Computed values

r2SCAN+rVV10 gives PbSe (lead monoselenide) (space group #139) a mean electron effective mass of 0.28 m_e. In experiments on PbSe (Fm-3m), the electron mass is 0.07 m_e (300 K).

r2SCAN+rVV10 gives LiSr2CeSe4 (space group #10) a mean electron effective mass of 0.57 m_e.

r2SCAN+rVV10 predicts that Sc2Te3 (space group R-3c) has a mean electron effective mass of 0.99 m_e.

DFT-r2SCAN predicts that MgPtO3 (space group R3c) has a mean electron effective mass of 1.70 m_e.

r2SCAN+rVV10 gives HgH2F5 (space group #1) a mean electron effective mass of 38.00 m_e.

DFT-r2SCAN gives CuP3O8 (space group C2/m) a mean electron effective mass of 0.63 m_e.

r2SCAN+rVV10 gives Pb3WO6 (space group #14) a mean electron effective mass of 1.70 m_e.

r2SCAN+U+rVV10 gives C2H9MnNO7P2 (space group #9) a mean electron effective mass of 0.71 m_e.

r2SCAN+U predicts that Cu2CoF6 (space group #12) has a mean electron effective mass of 17.00 m_e.

DFT-r2SCAN gives RhPTe (space group P21/c) a mean electron effective mass of 0.62 m_e.

DFT-r2SCAN gives fergusonite gadolinium orthoniobate a mean electron effective mass of 2.10 m_e.

DFT-r2SCAN predicts that Mg4B6O13 (space group #217) has a mean electron effective mass of 0.63 m_e.